Simulation summary

H abstraction from N2H4* by Me-amd* yielding NH2NH* and HMe-amd* on the (111) surface of nickel (HMe-amd: N,N'-dimethylacetamidine, Me-amd: N,N'-dimethylacetamidinate) was studied in rev-vdW-DF2 (remark: not checked against measurements), where its energy change of the surface reaction, each species adsorbed on its own equals -0.23 eV. A Zn atom (neighbours O at 1.96, 2.01 and 2.06 Å; H at 1.65 Å; nearest metal Zn at 2.91 Å; 1.65 Å from the defect) at interstitial H (charge -1; as H on metal; nearest metals Zn at 1.6 Å, Zn at 1.9 Å, Zn at 2.6 Å, Zn at 2.8 Å and Zn at 2.9 Å) in a-InGaZnO (In:Ga:Zn = 1:1:4) was studied in r2SCAN meta-GGA (remark: not checked against measurements; a learned potential made the glass; usually not the lowest form at this charge; includes a lasting rearrangement of the glass; without the cell's charged background, about 0.2 eV higher per unit of positive charge; with the core hole its sign may differ), where its initial-state contribution to the Zn 1s binding energy shift from the average over Zn atoms in the defect-free film equals 0.55 eV and its Zn 1s binding energy shift in the initial-state approximation, relative to the same atom without the defect equals 0.27 eV. Within LDA on r2SCAN+rVV10 geometries, a substrate-free ZrO2 film with a thickness of 3 cation layers, cut parallel to the (001) plane of the polar Pca21 crystal (polar axis along c, clean surfaces, labeled by the as-cut polarization) (remark: not checked against measurements) is found to have an energy of the parent bulk crystal relative to the bulk monoclinic (P21/c) phase of 40.1 meV per cation. Nb(Hf) in zircon-type HfSiO4 was studied in r2SCAN meta-GGA, where its net atomic charge of Nb from Bader analysis, defect charge state +1 equals 2.96 e, its net atomic charge of Nb from Bader analysis, defect charge state 0 equals 2.60 e and its net atomic charge of Nb from Bader analysis, defect charge state -1 equals 2.15 e. Within harmonic transition-state theory on optB88-vdW//rev-vdW-DF2, the reaction Al(CH3CH(CH2)CH3)3* → Al(CH3CH(CH2)CH3)2* + CH3CH(CH2)CH3* on Al-terminated θ-CuAl2(001) precovered with 1.6 acac per nm² (1.83 nm² cell, acac: acetylacetonate) (remark: the same calculation in rev-vdW-DF2 missed its lab check on clean surfaces' barriers; only an estimate, as no saddle converged; may be too fast, as any rise to the separated fragments isn't counted) is found to have a lg(k_fwd/s⁻¹) at 200 °C of 9.1, a lg(k_fwd/s⁻¹) at 300 °C of 9.7, a lg(k_fwd/s⁻¹) at 400 °C of 10.2 and a log10 of the reactive sticking probability at 300 °C, assuming no blocking by the layer of -0.7. Interstitial B in zinc-blende SiGe (F-43m) (an ordered alloy, charge 0, spin 1/2, about Cs symmetry, nucleus: B with 2 Si at 1.95 to 1.96 Å and 1 Ge at 1.98 Å, part of the defect, 1.98 Å from the atom with the most spin) was studied in DD-PBE0 on HSE06 geometries (remark: this charge is never the stable one; rough, as it's sensitive to the k-mesh), where its isotropic component of the boron-11 hyperfine interaction equals 0.71 MHz and its b(¹¹B) (A∥ = a + 2b) equals 1.39 MHz. Within r2SCAN+rVV10, a substrate-free HfO2 film with a thickness of 5 cation layers, cut parallel to the (111) plane of the polar Pca21 crystal (polarization axis c, lattice free to relax in plane, areas based on the as-cleaved geometry, adsorbate-free) (remark: not checked against measurements; includes the effect of the field from its faces' net charge) is found to have a surface excess energy per unit area relative to the parent crystal, averaged over both sides of 1.727 J/m² and an E_rel (reference: bulk monoclinic P21/c) of 529.0 meV per cation. Within DD-PBE0 on r2SCAN geometries, Ru interstitial in a-La2O3 (mean of per-cell minimum-energy sites) (remark: not checked against measurements; a learned potential made the glass) is found to have a transition level ε(+2/+3) measured from the VBM of 2.74 eV, a transition level ε(+1/+2) measured from the VBM of 3.45 eV and a transition level ε(0/+1) measured from the VBM of 3.61 eV. Within HSE06 on r2SCAN geometries, a Ga atom (bonded to 5 O; 3.86 Å from the defect) at an O vacancy holding two H (charge 0; as two H on metals; the missing O was bonded to 1 In, 2 Ga and 1 Zn; nearest metals Zn at 1.9 Å, Ga at 2.0 Å, In at 2.2 Å, Ga at 3.0 Å and Ga at 3.2 Å) in a-InGaZnO (In:Ga:Zn = 1:2:1) (remark: such values missed their lab check; a learned potential made the glass; includes a lasting rearrangement of the glass) is found to have a ⁷¹Ga quadrupolar coupling constant C_Q of 13.5 MHz. the reaction Al(N(CH3)2)(Cp)* → Al(N(CH3)2)* + (Cp)* on Al-terminated Al3Ta(110) was studied in RPBE//rev-vdW-DF2 (remark: this method puts whole depositions too far uphill), where its energy change of the surface reaction, each species adsorbed on its own equals 0.51 eV. Within DFT (PBEsol), H(i)–H(i) in 2H-WSe2 (P63/mmc) (2H polytype, at the measured lattice, charge 0, Ci but nearly C2h symmetry, local vibrational mode: the highest of 5, mainly a stretch of H-H) is found to have a harmonic vibrational frequency of 3844 1/cm. Within r2SCAN+rVV10//rev-vdW-DF2, the decomposition of adsorbed SiCl2I to adsorbed SiClI and adsorbed Cl on silicon-terminated HfSi(210) (indexed with b < c < a) (remark: not checked against measurements) is found to have an energy change of the surface reaction, each species adsorbed on its own of -0.34 eV. the transition state for diffusion of O into the stepped Ir(211) surface (weakest-bound O_ads of 7 per cell (9.6 atoms nm⁻²), between its minimum-energy sites on the surface and in the first 2.15 Å below, coadsorbates staying on the surface) was studied in rev-vdW-DF2 (remark: rough, as the saddle is mainly a motion of other atoms; the saddle leads to a state with another adatom moved), where its lower frequency of the two O modes orthogonal to the reaction coordinate in a rigid host equals 537 1/cm and its larger of the two oxygen normal-mode frequencies transverse to the reaction path with the host immobilized equals 594 1/cm. Slip by 1/2[1-10] on (111) in GaSb (F-43m) (in the glide set) was studied in r2SCAN meta-GGA, where its magnitude of the slip displacement vector equals 4.336 Å. Within RPBE, a Ga dangling bond (backed by three N) near the interface of SiO2 on GaN(1-100) (0.7 Å into the GaN from interface 1, total charge 0, reaction: Ga• + H2 → Ga-H + H) (remark: one path at one site in one model; a doubtful saddle; no saddle lies above both ends; not checked against measurements) is found to have an energy of the transition state with respect to the neutral dangling bond plus free H2 of 1.90 eV. Within r2SCAN+rVV10//rev-vdW-DF2, the reaction NH3* + F* → NH2* + HF* on Al-terminated γ-TiAl(110) (remark: the same calculation in rev-vdW-DF2 missed its lab check; a lower minimum lies just before the saddle; the slab's lower magnetic state isn't used) is found to have a transition-state energy relative to the separately adsorbed reactants of 1.68 eV. Within BEEF-vdW + harmonic transition-state theory on rescaled rev-vdW-DF2 geometries and vibrations, H in-diffusion at Al/Sc-terminated Al3Sc(111) (1.1 × 10¹⁴ H atoms/cm², from the preferred subsurface site in the top 2.15 Å to the preferred site 2.15–4.3 Å deep, tunneling not included) (remark: not checked against measurements) is found to have a log10 of the rate coefficient in 1/s at 200 °C of 9.2, a log10 of the rate coefficient in 1/s at 300 °C of 9.9 and a log10 of the rate coefficient in 1/s at 400 °C of 10.3. Randomly placed Pd vacancies in Pd2Al3 (P-3m1) (Pd-site fraction 15%, overall site fraction 6.0/100, no phonons, direction-averaged) was studied in r2SCAN + Kubo-Greenwood on PBEsol geometries (remark: not checked against measurements; over 15% unsure, as the sampled cells differ), where its residual resistivity ρ0 equals 27.9 uOhm cm and its residual resistivity per unit defect concentration equals 4.6 μΩ cm per % of sites. Ge solute at the Σ9(221)[1-10] STGB in fcc Cu (substitutional at a Cu site 1.6 Å from the GB plane, one solute per 0.77 nm²) was studied in r2SCAN meta-GGA (remark: this method missed its lab check), where its energy change on moving the solute from a substitutional site in bulk Cu to the segregation site equals -0.14 eV. Within HSE06 hybrid DFT, N(C)–H(i) in 4H-SiC (P63mc) (4H polytype, charge +1, spin 1/2, on the quasi-cubic site of C, about Cs symmetry, nucleus: C with 4 Si at 1.89 to 1.90 Å and 1 H at 2.06 Å, 2.06 Å from the atom with the most spin, mean of 2 alike) (remark: this charge is never the stable one) is found to have a smallest-magnitude principal value of the ¹³C hyperfine tensor of 19.2 MHz, a principal ¹³C hyperfine coupling constant of intermediate magnitude of 19.3 MHz, a largest-magnitude principal value of the ¹³C hyperfine tensor of 37.6 MHz and a part of the ¹³C hyperfine constant a_iso due to core-electron spin polarization of -5.58 MHz. the Si–Cl bond-breaking reaction in the aqueous acid hydrolysis of SiCl(OH)2-Cl by H3O⁺ (associative pathway, 3 additional explicit waters, etchant concentration 1 mol/L) was studied in ωB97M-V/SMD//B3LYP-D4 (remark: this method missed its lab check; probably too high, as the hydronium must stay beside the bond), where its in vacuo electronic energy contribution to the free energy of activation at 25 °C equals 14.9 kJ mol⁻¹, its continuum solvation correction ΔΔG_solv to the free-energy barrier at 25 °C equals -20.0 kJ mol⁻¹, its zero-point component ΔE_ZPE of the Gibbs activation energy at 25 °C equals 14.6 kJ mol⁻¹, its thermal enthalpy contribution to the Gibbs free energy of activation at 25 °C equals -3.8 kJ mol⁻¹ and its -TΔS term in the Gibbs free energy barrier at 25 °C equals 60.7 kJ mol⁻¹. the reaction Al(CH3)* → Al* + CH3* on Al/Ni-terminated NiAl(110) precovered with 12.8 Al per nm² (0.94 nm² cell) was studied in r2SCAN+rVV10//rev-vdW-DF2 (remark: the same calculation in rev-vdW-DF2 missed its lab check on clean surfaces' barriers), where its barrier height from the adsorbed reactant to the transition state equals 0.69 eV and its ΔETS relative to the clean surface (gas-phase reference for both) equals -0.60 eV. Within transition-state theory on HSE06-D3(BJ)//r2SCAN+rVV10, the reaction O-H* + SiCl4 → O-SiCl3* + HCl on a-SiO2 (4.1 OH/nm²) (A = 1.45 nm², P = 10 Pa) (remark: r2SCAN+rVV10 missed its lab check on sticking probabilities; one patch of a glass that a learned potential made; the adsorbed and transition states count from slightly different forms of the surface; the slab has a lower form) is found to have a base-10 logarithm of the per-site net rate in s⁻¹ at 150 °C, assuming no competing reactions of -6.9, a base-10 logarithm of the per-site net rate in s⁻¹ at 250 °C, assuming no competing reactions of -5.7, a base-10 logarithm of the per-site net rate in s⁻¹ at 350 °C, assuming no competing reactions of -4.9 and a base-10 logarithm of the per-site net rate in s⁻¹ at 450 °C, assuming no competing reactions of -4.2. Within r2SCAN with semicore states, an O atom (bonded to 1 In, 1 Ga and 1 Zn at 1.83 to 2.18 Å) in low-density a-InGaZnO4 (ρ = 5.53 g/cm³) (defect-free, melt-quenched sample 3) (remark: such values missed their lab check; a learned potential made the glass) is found to have a nuclear quadrupole coupling constant C_Q of ¹⁷O of 4.47 MHz.